glassy Zr₀.₇₁W₀.₂₉O₂.₂₉ by r2SCAN (remark: a learned potential made the glass) -> εs 18.744
glassy Si₀.₈₇Al₀.₁₃O₁.₉₃₅ by r2SCAN (remark: a learned potential made the glass) -> εs 4.138
glassy As₃₅Sb₃₀Se₃₅ by r2SCAN (remark: a learned potential made the glass) -> εs 27.466
glassy Ga₀.₃₉Al₀.₃₁Zn₀.₃O₁.₃₅ by r2SCAN (remark: a learned potential made the glass) -> εs 11.150
glassy Si₀.₄₅N₀.₃C₀.₂₅ (mass density 2.381 g cm⁻³) by r2SCAN (remark: a learned potential made the glass) -> εs 9.102
glassy Al₀.₅Si₀.₅O₁.₇₅ by r2SCAN (remark: a learned potential made the glass) -> εs 5.721
glassy Ti₀.₅₃Ta₀.₃Nb₀.₁₁Si₀.₀₆O₂.₂₀₅ by r2SCAN (remark: a learned potential made the glass) -> εs 23.235
amorphous Ge24Se76 by r2SCAN (remark: a learned potential made the glass) -> εs 7.466
glassy Al₀.₆₈Zr₀.₂Y₀.₁₂O₁.₆ by r2SCAN (remark: a learned potential made the glass) -> εs 12.173
glassy Hf₀.₄₇La₀.₃₂Zr₀.₂₁O₁.₈₄ by r2SCAN (remark: a learned potential made the glass) -> εs 21.577
glassy Zn₀.₇₈Ga₀.₁₅In₀.₀₇O₁.₁₁ by r2SCAN (remark: a learned potential made the glass) -> εs 11.930
glassy Ga₀.₇₈Sn₀.₂₂O₁.₆₁ by r2SCAN (remark: a learned potential made the glass) -> εs 12.470
glassy Al₀.₈₆Y₀.₁₄O₁.₅ by r2SCAN (remark: a learned potential made the glass) -> εs 9.134
amorphous Si60Al27B13 oxide by r2SCAN (remark: a learned potential made the glass) -> εs 4.545
glassy H₃₅O₉Si₅₆ (mass density 1.844 g cm⁻³) by r2SCAN (remark: a learned potential made the glass) -> εs 8.322
a-SiO2-Li2O-TiO2 (molar ratio 92.3:2.6:5.1) by r2SCAN (remark: a learned potential made the glass) -> εs 4.350
amorphous Si54La39Mg7 oxide by r2SCAN (remark: a learned potential made the glass) -> εs 13.133
glassy Ga₀.₆₈In₀.₂₅Zn₀.₀₇O₁.₄₆₅ by r2SCAN (remark: a learned potential made the glass) -> εs 11.884
amorphous Al53B29Si18 oxide by r2SCAN (remark: a learned potential made the glass) -> εs 5.746
glassy Hf₀.₈₂Si₀.₁₃Zr₀.₀₅OxNy (N/(N+O) = 0.44) by r2SCAN (remark: a learned potential made the glass) -> εs 21.835
amorphous Sn72Mg15W13 oxide by r2SCAN (remark: a learned potential made the glass) -> εs 15.044
glassy Si₀.₅₆N₀.₄₄ (mass density 2.608 g cm⁻³) by r2SCAN (remark: a learned potential made the glass) -> εs 10.805
glassy As₅S₃₅Si₁₀Te₅₀ by r²SCAN+rVV10 (remark: a learned potential made the glass; the alloy has partly unmixed) -> ε(0) 23.8
amorphous Si65Ge35 oxide by r2SCAN (remark: a learned potential made the glass) -> εs 4.363